zinc-blende GaAs (F-43m), Cu on Ga's site next to S on As's site, charge -1, atom: As with 1 Cu at 2.37 Å and 3 Ga at 2.42 to 2.43 Å, 2.4 Å from the defect / DFT (r2SCAN) / net Bader charge on As in the ground state -0.59 e / Δq_Bader(As) relative to the pristine bulk 0.08 e